We ran DFT-r2SCAN on an extra H atom in amorphous Ta2N (in one cell, at the highest saddle of the easiest endless path, with nearby atoms Ta 2.04, Ta 2.05, N 2.09, N 2.14, Ta 2.22, Ta 2.27, Ta 2.46 Å away) (remark: a learned potential made the glass) and found that its imaginary vibrational frequency of H in the fixed host (lowest of three modes) is 711 cm⁻¹, its middle of the three H normal-mode frequencies in a rigid host is 838 cm-1 and its hydrogen vibrational wavenumber in the fixed host (highest of three modes) is 1318 cm-1.
When an extra H atom in amorphous Pd78Cu6Si16 (in one cell, at the most stable site, with nearby atoms Pd 1.81, Pd 1.83, Pd 1.86, Pd 2.23 Å away) is calculated with DFT-r2SCAN (remark: a lowest site has an imaginary mode, so a lower one may exist; a learned potential made the glass), the imaginary vibrational frequency of H in the fixed host (lowest of three modes) is 72 cm⁻¹, the middle of the three H normal-mode frequencies in a rigid host is 791 cm-1 and the hydrogen vibrational wavenumber in the fixed host (highest of three modes) is 911 cm-1.